1. a Ga dangling bond (backed by three N) with added OH near the interface of SiO2 on the polar faces of GaN, 0.7 Å into the GaN from interface 1, the Ga face, (0001), of GaN against SiO2: HSE06 (remark: one site in one model; the site was built around H, so may be tight; a lower structure may be missing; the passivant also bonds to other atoms; its depth differs with its charge; not checked against measurements) passivation reaction energy (negative if exothermic) exchanging atoms with O2 molecules and H2 molecules (Fermi level at mid-gap of GaN) -2.72 eV, passivation reaction energy (negative if exothermic) from H2O, releasing 1/2 H2 (Fermi level at mid-gap of GaN) -0.11 eV
2. an N vacancy with added OH near the interface of Si3N4 on the polar faces of GaN, 1.4 Å into the GaN from interface 1, the Ga face, (0001), of GaN against Si3N4: HSE06 (remark: one site in one model; the passivant doesn't stay bonded at the defect; includes a wider rearrangement of the stack; not checked against measurements) passivation reaction energy (negative if exothermic) exchanging atoms with O2 molecules and H2 molecules (Fermi level at mid-gap of GaN) -4.04 eV, passivation reaction energy (negative if exothermic) from H2O, releasing 1/2 H2 (Fermi level at mid-gap of GaN) -1.42 eV
3. a Ge dangling bond (backed by two Si and one Ge) with added OH near the interface of SiO2 on relaxed Si0.75Ge0.25(001), 0.9 Å into the Si0.75Ge0.25 from interface 1: HISS (remark: one site in one model; the site was built around H, so may be tight; a lower structure may be missing; not checked against measurements) passivation reaction energy (negative if exothermic) exchanging atoms with O2 molecules and H2 molecules (Fermi level at mid-gap of Si0.75Ge0.25) -3.70 eV, passivation reaction energy (negative if exothermic) from H2O, releasing 1/2 H2 (Fermi level at mid-gap of Si0.75Ge0.25) -0.94 eV